| crystal | space group | system | theory | remark | result |
|---|---|---|---|---|---|
| monoclinic HfO2 | P21/c | Sc on Hf's site next to Ta on Hf's site, charge -1, spin 1/2, about C1 symmetry, nucleus: O with 1 Ta at 2.02 Å and 2 Hf at 2.07 to 2.12 Å, 2.02 Å from the atom with the most spin | DD-PBE0 on HSE06 geometries | - | ¹⁷O A<sub>iso</sub> 3.78 MHz; axial component of the ¹⁷O hyperfine tensor, (A∥ − A<sub>iso</sub>)/2 -3.29 MHz; Voronoi spin population of the atom 0.036 electrons |
| α-quartz silicon(IV) oxide | - | sulfur-hafnium pair (SO–HfSi), charge -1, spin 1/2, about C1 symmetry, nucleus: O with 2 Si at 1.60 to 1.64 Å, 3.46 Å from the atom with the most spin | r2SCAN on HSE06 geometries | this charge is never the stable one; in a test radical the isotropic part was over 25% off the all-electron value | ¹⁷O A<sub>iso</sub> -99.6 MHz; axial component of the ¹⁷O hyperfine tensor, (A∥ − A<sub>iso</sub>)/2 -4.20 MHz |